Calculated properties

[r²SCAN] BaTh(PO4)2 (space group C2, monoclinic): conduction-band density-of-states effective mass = 22 m_0, CB effective density of states at 300 K = 2.6e+21 cm^-3, energy offset of the second conduction band from the first = 0.01 eV, effective hole mass = 3.9 m_0, effective hole mass for density of states calculations = 4.0 m_0, effective DOS Nv (T = 300 K) = 2e+20 cm^-3
[r²SCAN] Ba3Al2N4 (space group C2/c, monoclinic): conduction-band density-of-states effective mass = 1.2 m_0, CB effective density of states at 300 K = 3.5e+19 cm^-3, energy offset of the second conduction band from the first = 0.26 eV, effective hole mass = 1.7 m_0, effective hole mass for density of states calculations = 4.5 m_0, effective DOS Nv (T = 300 K) = 2.4e+20 cm^-3
[r2SCAN+rVV10] C14H11ClO2 (space group P-1, triclinic): conduction-band density-of-states effective mass = 12 m_0, CB effective density of states at 300 K = 1.1e+21 cm^-3, energy offset of the second conduction band from the first = 0.09 eV, effective hole mass = 22 m_0, effective hole mass for density of states calculations = 13 m_0, effective DOS Nv (T = 300 K) = 1.1e+21 cm^-3
[r²SCAN] CaZnP2O7 (space group P21/c, monoclinic): conduction-band density-of-states effective mass = 0.53 m_0, CB effective density of states at 300 K = 9.6e+18 cm^-3, energy offset of the second conduction band from the first = 0.72 eV, effective hole mass = 10 m_0, effective hole mass for density of states calculations = 14 m_0, effective DOS Nv (T = 300 K) = 1.3e+21 cm^-3
[r²SCAN] monoclinic manganese thiogallate: conduction-band density-of-states effective mass = 0.41 m_0, CB effective density of states at 300 K = 6.5e+18 cm^-3, energy offset of the next same-spin conduction band = 0.00 eV, effective hole mass = 14 m_0, effective hole mass for density of states calculations = 8.3 m_0, effective DOS Nv (T = 300 K) = 6e+20 cm^-3
[r2SCAN+rVV10] YbYCl6 (space group C2, monoclinic): conduction-band density-of-states effective mass = 23 m_0, CB effective density of states at 300 K = 2.8e+21 cm^-3, energy offset of the next same-spin conduction band = 4.39 eV, effective hole mass = 8.7 m_0, in-plane effective mass of holes = 6.6 m_0, effective hole mass for density of states calculations = 11 m_0
[r²SCAN] Tl2ScIO8 (space group Cmmm, orthorhombic): conduction-band density-of-states effective mass = 0.29 m_0, CB effective density of states at 300 K = 3.8e+18 cm^-3, energy offset of the second conduction band from the first = 3.13 eV, effective hole mass = 1.0 m_0, effective hole mass for density of states calculations = 3.8 m_0, effective DOS Nv (T = 300 K) = 1.9e+20 cm^-3
[r2SCAN+U] CoGaCrO4 (space group P4122, tetragonal): conduction-band density-of-states effective mass = 1.8 m_0, CB effective density of states at 300 K = 6.3e+19 cm^-3, energy offset of the next same-spin conduction band = 0.00 eV, spin splitting between the conduction band edges = 0.24 eV, effective hole mass = 6.7 m_0, effective hole mass for density of states calculations = 7.4 m_0
[r2SCAN+U+rVV10] Na3MnIn3Cl8 (space group R-3m, rhombohedral): conduction-band density-of-states effective mass = 0.62 m_0, CB effective density of states at 300 K = 1.2e+19 cm^-3, energy offset of the next same-spin conduction band = 0.46 eV, effective hole mass = 1.5 m_0, effective hole mass for density of states calculations = 3.1 m_0, effective DOS Nv (T = 300 K) = 1.4e+20 cm^-3
[r2SCAN+rVV10] Tl5AtCl4 (space group C2/m, monoclinic): conduction-band density-of-states effective mass = 0.66 m_0, CB effective density of states at 300 K = 1.3e+19 cm^-3, energy offset of the second conduction band from the first = 1.17 eV, effective hole mass = 0.59 m_0, effective hole mass for density of states calculations = 0.71 m_0, effective DOS Nv (T = 300 K) = 1.5e+19 cm^-3
[r²SCAN] Li6Ge2O7 (space group P21/c, monoclinic): conduction-band density-of-states effective mass = 0.56 m_0, CB effective density of states at 300 K = 1.1e+19 cm^-3, energy offset of the second conduction band from the first = 0.51 eV, effective hole mass = 7.6 m_0, effective hole mass for density of states calculations = 7.0 m_0, effective DOS Nv (T = 300 K) = 4.6e+20 cm^-3
[r2SCAN+rVV10] ordered HfSe0.5S1.5 (space group P-3m1, trigonal): conduction-band density-of-states effective mass = 0.61 m_0, CB effective density of states at 300 K = 1.2e+19 cm^-3, energy offset of the second conduction band from the first = 0.17 eV, effective hole mass = 0.73 m_0, effective hole mass for density of states calculations = 2.8 m_0, effective DOS Nv (T = 300 K) = 1.2e+20 cm^-3
[r2SCAN+rVV10] Tl2InPuCl8 (space group P2/m, monoclinic): conduction-band density-of-states effective mass = 9.5 m_0, CB effective density of states at 300 K = 7.4e+20 cm^-3, energy offset of the next same-spin conduction band = 0.11 eV, spin splitting between the conduction band edges = 0.62 eV, effective hole mass for density of states calculations = 19 m_0, effective DOS Nv (T = 300 K) = 2.1e+21 cm^-3
[r²SCAN] NaLiCl2 (space group P4/mmm): conduction-band density-of-states effective mass = 0.44 m_0, CB effective density of states at 300 K = 7.3e+18 cm^-3, energy offset of the second conduction band from the first = 2.06 eV, effective hole mass = 2.6 m_0, effective hole mass for density of states calculations = 7.1 m_0, effective DOS Nv (T = 300 K) = 4.8e+20 cm^-3
[r²SCAN] Sr5ZrTi4O15 (space group P4/mmm, tetragonal): conduction-band density-of-states effective mass = 1.3 m_0, CB effective density of states at 300 K = 3.5e+19 cm^-3, energy offset of the second conduction band from the first = 0.02 eV, effective hole mass = 2.5 m_0, effective hole mass for density of states calculations = 5.9 m_0, effective DOS Nv (T = 300 K) = 3.6e+20 cm^-3
[r2SCAN+U] LiFeW2O8 (space group C2/c, monoclinic): conduction-band density-of-states effective mass = 20 m_0, CB effective density of states at 300 K = 2.2e+21 cm^-3, energy offset of the next same-spin conduction band = 0.00 eV, effective hole mass = 4.3 m_0, effective hole mass for density of states calculations = 7.6 m_0, effective DOS Nv (T = 300 K) = 5.3e+20 cm^-3